r2SCAN+rVV10 predicts that a short-circuited CoSi₂(111)/GaN(0001)/CoSi₂(111) capacitor with a wurtzite film and Si-terminated electrodes (8 cation planes thick, fluorite-type CoSi2 strained to fit the film, abrupt single-domain model, at the interface that the polarization points away from) (remark: not checked against measurements; an electrode reconstructed) has an areal density of contacts from the film's Ga to the electrode's Si of 2.9 per nm², a shortest length of contacts from the film's Ga to the electrode's Si of 2.77 Å and a mean length of contacts from the film's Ga to the electrode's Si of 2.77 Å.
r2SCAN+rVV10 gives a short-circuited NiSi₂(111)/GaN(0001)/NiSi₂(111) capacitor with a wurtzite film and Si-terminated electrodes (8 cation planes thick, fluorite-type NiSi2 strained to fit the film, abrupt single-domain model, at the interface that the polarization points toward) (remark: not checked against measurements) an areal density of contacts from the film's Ga to the electrode's Si of 8.6 per nm², a shortest length of contacts from the film's Ga to the electrode's Si of 2.44 Å, a mean length of contacts from the film's Ga to the electrode's Si of 2.44 Å, an areal density of contacts from the film's Ga to the electrode's Ni of 2.9 per nm², a shortest length of contacts from the film's Ga to the electrode's Ni of 2.69 Å and a mean length of contacts from the film's Ga to the electrode's Ni of 2.69 Å.